First-principles data

| Compound | Space group | Case | Method | Remark | Result |
|---|---|---|---|---|---|
| B1 Sc3 Tl1 | Pm-3m | - | PBEsol + SOC | - | λe-ph 0.76; Σλ_ν/λ for the three lowest phonon branches (ν = 1–3) 16 %; superconducting Tc 6.4 K; superconducting Tc from anisotropic theory 7.2 K; superconducting transition temperature from the McMillan formula 7.2 K; Allen–Dynes Tc 7.5 K |
| Mg15ZnO16 | P4/mmm | holes | r2SCAN + SOC | - | Seebeck coefficient at 900 K and a carrier concentration of 1e+18 cm⁻³ 790 μV/K; Seebeck coefficient at 900 K and a carrier concentration of 1e+19 cm⁻³ 592 μV/K; Seebeck coefficient at 900 K and a carrier concentration of 1e+20 cm⁻³ 394 μV/K; Seebeck coefficient at 900 K and a carrier concentration of 1e+21 cm⁻³ 206 μV/K |
| O1 Sn1 | Pmn21 | electrons in the conduction band | r2SCAN + SOC | - | largest ratio of power factor to scattering time at 300 K 8.9 ×10¹⁰ W/(m K² s); largest ratio of power factor to scattering time at 600 K 30 ×10¹⁰ W/(m K² s); largest ratio of power factor to scattering time at 900 K 60 ×10¹⁰ W/(m K² s) |
| C7H6FNO4 | C2/c | - | r2SCAN+rVV10 | - | max. phonon frequency 3213 cm⁻¹; frequency of the uppermost LO branch as q → 0 3213 cm⁻¹; arithmetic mean of the phonon frequencies 1023 cm⁻¹; Debye temperature from the mean phonon frequency 1963 K; widest gap in the phonon density of states 757 cm⁻¹; vibrational energy at 0 K 190.3 meV atom⁻¹ |
| SrSn4Te5 | Immm | electrons | r2SCAN + SOC | The undoped crystal's own electrons and holes change the coefficient by 10 μV/K or more up to 10¹⁸ per cm³ at 600 K and up to 10¹⁹ at 900 K, and the second set's often at heavier doping and lower temperature too. Those values hang on the gap, and on giving electrons and holes the same relaxation time. r2SCAN usually makes a gap too narrow. HSE06 gives these bands a gap of 0.48 eV | Seebeck coefficient at 600 K and a carrier concentration of 1e+18 cm⁻³ -345 μV/K; Seebeck coefficient at 600 K and a carrier concentration of 1e+19 cm⁻³ -328 μV/K; Seebeck coefficient at 600 K and a carrier concentration of 1e+20 cm⁻³ -178 μV/K; Seebeck coefficient at 600 K and a carrier concentration of 1e+21 cm⁻³ -86 μV/K |
| As1 Se1 Te1 | C2/m | holes | r2SCAN + SOC | The undoped crystal's own electrons and holes change the coefficient by 10 μV/K or more up to 10¹⁹ per cm³ at 600 K and up to 10¹⁹ at 900 K, and the second set's often at heavier doping and lower temperature too. Those values hang on the gap, and on giving electrons and holes the same relaxation time. r2SCAN usually makes a gap too narrow. HSE06 gives these bands a gap of 0.43 eV | maximum power factor divided by relaxation time at 300 K with a Seebeck coefficient magnitude of at least 100 μV/K 18 ×10¹⁰ W/(m K² s) |
| MnGeTeO6 | P312 | at 600 K | r2SCAN+U | - | a-axis lattice thermal conductivity of a single 100 nm grain 4.8 W m⁻¹ K⁻¹; lattice thermal conductivity along the b axis within a single 100 nm grain 4.8 W m⁻¹ K⁻¹; κL along c in a single 100 nm grain 2.4 W m⁻¹ K⁻¹ |
| MoCr2Si6 | C222 | at 300 K | r²SCAN | - | median mean free path (MFP) of heat-conducting phonons 45 nm; median group speed of heat-conducting phonon modes 4.9 km/s; median phonon scattering time for heat-carrying modes 8.4 ps |